- Au6Pd2Sc (C2/m, #12): DFT-r2SCAN resistivity–mean free path product along the worst axis 19.1 ×10⁻¹⁶ Ω m²
- AlBi2Cs3 (Ibam, #72): r2SCAN+rVV10 average partial charge on cesium by Bader partitioning 0.67 e, average partial charge on aluminum by Bader partitioning 1.21 e, average partial charge on bismuth by Bader partitioning -1.60 e
- Cu6GaSi (P-6m2, #187): DFT-r2SCAN volume 11.9 Å^3/atom
- RbSe3SnTl (C2/m, #12): r2SCAN+rVV10 average atomic basin volume of rubidium from Bader analysis 28.7 Å^3, average atomic basin volume of thallium from Bader analysis 35.2 Å^3, average atomic basin volume of tin from Bader analysis 20.9 Å^3, average atomic basin volume of selenium from Bader analysis 39.5 Å^3
- MgRh2B2 (Fddd): DFT-r2SCAN absorptive part of the interband relative permittivity at 0.5 eV 46, absorptive part of the interband relative permittivity at 0.75 eV 45, absorptive part of the interband relative permittivity at 1 eV 16, absorptive part of the interband relative permittivity at 1.25 eV 12, absorptive part of the interband relative permittivity at 1.5 eV 21, absorptive part of the interband relative permittivity at 2 eV 20
- Cl4I2Rb2Ti (I4/mmm, #139): DFT-HSE06 calculated VBM–CBM gap 2.41 eV
- As2CoCu2O8 (P-1, #2): r2SCAN+U shifted to the HSE06 gap optical absorption edge at 1 μm⁻¹ (direct transitions only) 3.61 eV, calculated offset of the absorption onset above the band gap 0.20 eV, optical absorption edge at 10 μm⁻¹ (direct transitions only) 3.83 eV, direct contribution to the absorption coefficient at 589 nm 0.00 per μm, ideal solar cell efficiency for a 0.5 μm thick absorber with direct absorption only 0.8 %
- KFeNpN3 (P-1): DFT-HSE06 calculated VBM–CBM gap 0.98 eV
- AlCrV (C2/m, #12): DFT-r2SCAN splitting between the top valence band and the next same-spin band 0.00 eV
- SrAuZn2Ge (I4mm): DFT-r2SCAN elastic stiffness C11 132 GPa, elastic stiffness C12 23.8 GPa, elastic stiffness C13 56.0 GPa, elastic stiffness C33 119 GPa, elastic stiffness C44 35.3 GPa, elastic stiffness C66 25.7 GPa
- GaInNSr2 (P2_1/m, #11): DFT-HSE06 calculated energy gap including spin-orbit interaction 0.00 eV
- Ta4C2SbAs (P-6m2): DFT-r2SCAN real part ε1 of the complex permittivity for 633 nm light -3.0, imaginary permittivity ε″ at 633 nm 27